Computed values

CuInZrSe3 [P21/m] by optB88-vdW (remark: doubtful: the gap is so narrow that the bands may be inverted) -> m$_{e}$* 0.74 m_e
Na4ZnAsP [R3m] by SCAN -> m$_{e}$* 0.21 m_e
cubic AuHfIn [F$\bar{4}$3m, no. 216] by DFT-r2SCAN -> m$_{e}$* 0.36 m_e
monoclinic ordered Na$_{0.75}$Li$_{1.25}$S [Pm, no. 6] by DFT-r2SCAN -> m$_{e}$* 0.39 m_e
rhombohedral O$_{9}$Sc$_{4}$Sr$_{3}$ [R$\bar{3}$, no. 148] by EV93 -> m$_{e}$* 1.36 m_e
monoclinic H$_{8}$PdPtSr$_{2}$ [C2/m, no. 12] by DFT-r2SCAN -> m$_{e}$* 0.33 m_e
tetragonal CuNa$_{2}$S$_{4}$Ta [I$\bar{4}$2m, no. 121] by DFT-PBEsol -> m$_{e}$* 0.76 m_e
tetragonal lithium gallium selenide (LiGaSe$_{2}$) [I$\bar{4}$2d, no. 122] by N12 -> m$_{e}$* 0.25 m_e
Ba4O3F2 [C2/m] by DFT-PBEsol (remark: doubtful: two programs disagree under PBEsol) -> m$_{e}$* 0.71 m_e
trigonal CaTe$_{6}$Zn$_{5}$ [P3m1, no. 156] by EV93 -> m$_{e}$* 0.15 m_e
monoclinic ordered Cd$_{0.25}$Hg$_{0.75}$Te$_{0.25}$Se$_{0.75}$ [Cm, no. 8] by HISS -> m$_{e}$* 0.04 m_e
cubic K$_{6}$OTe$_{2}$ [Fm$\bar{3}$m, no. 225] by r2SCAN+D3(BJ)-ATM -> m$_{e}$* 0.34 m_e
RbKH2 [R3m] by AM05 -> m$_{e}$* 0.47 m_e
orthorhombic ordered Ga$_{0.25}$Al$_{0.75}$Sb$_{0.75}$As$_{0.25}$ [Pmm2, no. 25] by DFT-HSE06 (remark: doubtful) -> m$_{e}$* 0.17 m_e
Ag2LiAsSe4 [I-4] by HSEsol -> m$_{e}$* 0.18 m_e
K2AcLaO4 [P2/m] by DFT-PBEsol -> m$_{e}$* 0.47 m_e